Task: estimate the r2SCAN, with independent particles result for trigonal Ni2Ga2Si (nickel gallium silicide) (P-3m1).
Answer: film's extinction coefficient k at 193 nm 2.44, film's refractive index n at 193 nm 1.64 and thickness for an optical density of 3 at 193 nm 44 nm

Q: What does r2SCAN+rVV10, with independent particles give for cubic La3AlO (lanthanum aluminum oxide) (Pm-3m)?
A: The film's extinction coefficient k at 193 nm is 1.72 and the film's refractive index n at 193 nm is 0.98.

Task: estimate the r2SCAN, with independent particles result for monoclinic CuHg2Se3 (copper mercury selenide) (Cc).
Answer: film's extinction coefficient k at 193 nm 1.43 and film's refractive index n at 193 nm 1.97

Q: What does r2SCAN+rVV10, with independent particles give for tetragonal NaGa2Sn2 intermetallic (I4/mmm)?
A: The film's extinction coefficient k at 193 nm is 1.96 and the film's refractive index n at 193 nm is 0.45.

Q: What does r2SCAN, with independent particles give for monoclinic Sc5Rh intermetallic (C2/m)?
A: The film's extinction coefficient k at 193 nm is 1.90, the film's refractive index n at 193 nm is 1.10 and the thickness for an optical density of 3 at 193 nm is 59 nm.

Task: estimate the r2SCAN+U with the gap of HSE06, with independent particles result for monoclinic NaCr3O8 (sodium chromium oxide) (C2/m).
Answer: film's extinction coefficient k at 193 nm 1.09 and film's refractive index n at 193 nm 1.88

Task: estimate the r2SCAN, with independent particles result for rhombohedral ScHfN2 (scandium hafnium nitride) (R-3m).
Answer: film's extinction coefficient k at 193 nm 1.29, film's refractive index n at 193 nm 2.53 and thickness for an optical density of 3 at 193 nm 80 nm

Task: estimate the r2SCAN, with independent particles result for cubic BiNiSe (bismuth nickel selenide) (F-43m).
Answer: film's extinction coefficient k at 193 nm 1.80, film's refractive index n at 193 nm 1.19 and thickness for an optical density of 3 at 193 nm 62 nm

Task: estimate the r2SCAN, with independent particles result for orthorhombic HoPdGa2 intermetallic (Cmcm).
Answer: film's extinction coefficient k at 193 nm 1.91 and film's refractive index n at 193 nm 1.47

Task: estimate the r2SCAN with the gap of HSE06, with independent particles result for pseudowollastonite-type BaGeO3 (C2/c).
Answer: film's extinction coefficient k at 193 nm 0.15 and film's refractive index n at 193 nm 2.05

Task: estimate the r2SCAN+rVV10, with independent particles result for tetragonal Ca2Co4Ge3P (P4mm).
Answer: film's extinction coefficient k at 193 nm 1.64 and film's refractive index n at 193 nm 1.87

Q: What does r2SCAN, with independent particles give for Mg3Rh4Cd (R-3m)?
A: The film's extinction coefficient k at 193 nm is 1.31, the film's refractive index n at 193 nm is 1.07 and the thickness for an optical density of 3 at 193 nm is 85 nm.

Q: What does r2SCAN, with independent particles give for orthorhombic HfGaGe (hafnium gallium germanide) (Cmcm)?
A: The film's extinction coefficient k at 193 nm is 2.72, the film's refractive index n at 193 nm is 1.47 and the thickness for an optical density of 3 at 193 nm is 40 nm.

Q: What does r2SCAN, with independent particles give for pyrite-type copper disulfide?
A: The film's extinction coefficient k at 193 nm is 1.26 and the film's refractive index n at 193 nm is 2.61.

Q: What does r2SCAN+U with the gap of HSE06, with independent particles give for rhombohedral Ho3VO6 (holmium vanadium oxide) (R-3)?
A: The film's extinction coefficient k at 193 nm is 0.16 and the film's refractive index n at 193 nm is 2.30.

Q: What does r2SCAN+rVV10, with independent particles give for monoclinic TaNb4C4 (tantalum niobium carbide) (C2/m)?
A: The film's extinction coefficient k at 193 nm is 2.16 and the film's refractive index n at 193 nm is 2.19.

Q: What does r2SCAN, with independent particles give for SmAuAs2 (Pnma)?
A: The film's extinction coefficient k at 193 nm is 2.00, the film's refractive index n at 193 nm is 1.61 and the thickness for an optical density of 3 at 193 nm is 54 nm.

Task: estimate the r2SCAN+rVV10, with independent particles result for orthorhombic BiSc3Te2 (bismuth scandium telluride) (Immm).
Answer: film's extinction coefficient k at 193 nm 1.86 and film's refractive index n at 193 nm 1.93

Task: estimate the r2SCAN, with independent particles result for MnRh4In3 (Im-3m).
Answer: film's extinction coefficient k at 193 nm 1.65, film's refractive index n at 193 nm 1.92 and thickness for an optical density of 3 at 193 nm 64 nm

Task: estimate the r2SCAN, with independent particles result for orthorhombic Y3Ag3Al8 intermetallic (Immm).
Answer: film's extinction coefficient k at 193 nm 2.08 and film's refractive index n at 193 nm 0.91

Task: estimate the r2SCAN+rVV10, with independent particles result for orthorhombic NaZnSb2 (sodium zinc antimonide) (Pmmn).
Answer: film's extinction coefficient k at 193 nm 1.93 and film's refractive index n at 193 nm 0.76

Task: estimate the r2SCAN+U with the gap of HSE06, with independent particles result for trirutile Cr2WO6.
Answer: film's extinction coefficient k at 193 nm 1.39 and film's refractive index n at 193 nm 2.22

Q: What does r2SCAN, with independent particles give for cubic ScCu4In intermetallic (F-43m)?
A: The film's extinction coefficient k at 193 nm is 1.94, the film's refractive index n at 193 nm is 1.02 and the thickness for an optical density of 3 at 193 nm is 58 nm.

Q: What does r2SCAN+rVV10, with independent particles give for monoclinic Ba2Cd2Bi3 intermetallic (C2/m)?
A: The film's extinction coefficient k at 193 nm is 1.79 and the film's refractive index n at 193 nm is 0.87.